## gaseous tetrakis(tert-butoxo)hafnium (Hf(OtBu)4), C atom (bonded to O and 3 C; one of 4 alike), isolated, in vacuum
r²SCAN ΔSCF on r²SCAN+rVV10 geometries results
remark: its lab check passed, but lacked some of these elements
core-level C 1s binding energy (from the vacuum level, calibrated to one measured line): 291.76 eV
core-level C 1s binding-energy shift (relative to C bonded to 4 H in gaseous CH4): 0.92 eV
initial-state part of the C 1s shift (relative to C bonded to 4 H in gaseous CH4): 2.16 eV
final-state (screening) part of the C 1s shift (relative to C bonded to 4 H in gaseous CH4): -1.24 eV